DFT results

Hf2GaN [Cm] was studied in DFT (PBEsol), where its volume equals 15.2 Å³/atom.